Calculated properties

surface reaction CH$_3$CH(CH$_3$)OH(ads) → CH$_3$CH(CH$_3$)O(ads) + H(ads) on Cp-covered Mo(110) (2.3 Cp nm⁻²), 1.75 nm² cell by optB88-vdW//rev-vdW-DF2 (remark: the same calculation in rev-vdW-DF2 missed its lab check on clean surfaces' barriers; any barrier to entering the layer is left out) => transition-state energy relative to the gas-phase reactant -0.65 eV
Si$_2$H$_6$* → 2 SiH$_3$* on acac-precovered Ru(0001) (2.5 acac/nm²), 1.59 nm² cell, acac: acetylacetonate by r2SCAN+rVV10//rev-vdW-DF2 (remark: the same calculation in rev-vdW-DF2 missed its lab check on clean surfaces' barriers; any barrier to entering the layer is left out) => transition-state energy relative to the gas-phase reactant -4.23 eV